Simulation summary

## Si2N2H3Cl13 in P1
r2SCAN+rVV10 results
density: 1.96 g/cm³
energy above competing phases: 190 meV/atom
cohesive energy: 2.94 eV/atom

## tetragonal Ag2TiIn in I4/mmm
r2SCAN results
shear modulus: 33 GPa
Young's modulus: 90 GPa

## K2Mn5As4 in P-4m2
r2SCAN results
density: 4.32 g/cm³
energy above competing phases: 8 meV/atom
cohesive energy: 3.22 eV/atom

## MnTaO3F in Pc
r2SCAN+U results
formation energy: -2.96 eV/atom

## hexagonal Tb3W2B10 in P6/mmm
PBE results
remark: 4f levels left out
calculated band gap: 0.00 eV

## K2LiScP2 in Ibam
HSEsol results
volume: 24.8 Å³/atom

## orthorhombic ZnMnRhO4 in Imma
r2SCAN results
volume: 10.8 Å³/atom

## orthorhombic Y13Ni2Zn3 in Immm
the learned potential PET-OMATPES, at its own relaxed structure and not DFT's results
volume in a learned potential, at its own relaxed structure: 27.17 Å³ per atom
formation energy in a learned potential, at its own relaxed structures: -0.197 eV per atom
energy above rivals in a learned potential, at its own relaxed structures: 46 meV per atom

## tetragonal RaTi2OTe2 in P4/mmm, double counting: fixed, kelvin: 600
PBEsol+DMFT at 600 K with a fixed double counting results
magnetic ions' share of the states at the poorer edge of the gap by DMFT, taken as 0 if there is no gap or a wide band sets it: 0.0 %

## Li2UZrSe4 in R-3m
r2SCAN results
remark: the magnetic order is undecided
largest atomic moment: 2.53 μB
magnetisation: 0.20 T
size of the spin polarisation at Fermi level: 33 %
lead of parallel spins over the best other order: 0.0 meV per magnetic atom

## trigonal NaNb2Se3S in P3m1
r2SCAN+rVV10 results
formation energy: -1.17 eV/atom

## monoclinic Gd2OsO7 in P2_1
r2SCAN results
formation energy: -2.33 eV/atom

## Rb3TaMn2As4 in Cm
r2SCAN+rVV10 results
density: 4.84 g/cm³
cohesive energy: 3.55 eV/atom

## rhombohedral Rb3Ag3As2 in R-3m
HSE06 results
calculated band gap: 1.93 eV

## tetragonal Ca5Os2N6 in I4/mmm
PBE results
density: 5.40 g/cm³
energy above competing phases: 41 meV/atom
cohesive energy: 5.00 eV/atom
states at Fermi level: 0.32 per eV per atom

## orthorhombic ordered Rb0.5Li0.5Cl in Cmcm
r2SCAN0 results
volume: 26.6 Å³/atom

## hexagonal NbCrB4 in P6/mmm, double counting: fixed, kelvin: 600
PBEsol+DMFT at 600 K with a fixed double counting results
magnetic ions' share of the states at the poorer edge of the gap by DMFT, taken as 0 if there is no gap or a wide band sets it: 0.0 %

## Lu3S4I in Cc
PBE results
density: 5.99 g/cm³
energy above competing phases: 95 meV/atom
cohesive energy: 5.09 eV/atom

## rhombohedral Ca2Mg2Pd6Pt3Al6 in R-3m
PBE results
net magnetic moment: 0.00 μB/atom

## trigonal Mg2ScAlTe5 in P3m1
r2SCAN+rVV10 results
volume: 28.9 Å³/atom

## tetragonal AlTaO4 in I4_1/a
r2SCAN results
net magnetic moment: 0.00 μB/atom

## orthorhombic BaLa2S4 in Cmcm
HSE06 results
calculated least direct gap: 2.57 eV

## PdF2-type CoF2, start: HSE06
G0W0@HSE06 results
band gap by G0W0 from HSE06: 7.33 eV
least direct gap within one spin by G0W0 from HSE06: 7.33 eV
splitting of the conduction edge between the spins by G0W0 from HSE06: 0.00 eV
splitting of the valence edge between the spins by G0W0 from HSE06: 0.00 eV

## half-Heusler TaIrSn
r2SCAN results
formation energy: -0.62 eV/atom